First-principles data

Ca2La2Pd2CuAg in Cm by r2SCAN → average nearest-neighbor distance around Cu (CN = 9) 3.032 Å, average nearest-neighbor distance around Ag (CN = 9) 3.078 Å